First-principles data

Crystal  Space group  Theory  Remark  Bulk/shear modulus ratio  Longitudinal sound velocity [km/s]  Transverse wave speed cT [km/s]  Mean sound velocity vm [km/s]  Debye temperature [K]  Minimum lattice thermal conductivity κ_min [W/m·K]
Sc5Co4Pd  P4/mmm  r²SCAN  metallic, and in good metals electrons carry most of the heat  1.69  5.61  3.23  3.59  424  1.1
Ba₂O (barium oxide)  P4/nmm  r2SCAN+rVV10  -  2.81  2.70  1.33  1.49  129  0.25
Ca₅CoO₆ (calcium cobalt oxide)  C2/m  r2SCAN+U  -  1.66  7.72  4.46  4.95  627  1.7
AgCuPdMg₃Y₃  P-6  r²SCAN  metallic, and in good metals electrons carry most of the heat  3.03  4.29  2.05  2.31  245  0.59